First-principles data

r2SCAN+D3(BJ) gives Br2 H1 K1 (R-3m) (in the unit cell of KHCl2) a calculated minimum direct band gap of 5.521 eV. r2SCAN predicts that Ag2 Cd1 Ge1 Se2 Te2 (C2) (uniaxial [010] strain of -0.5%) has a calculated minimum direct band gap of 0.264 eV.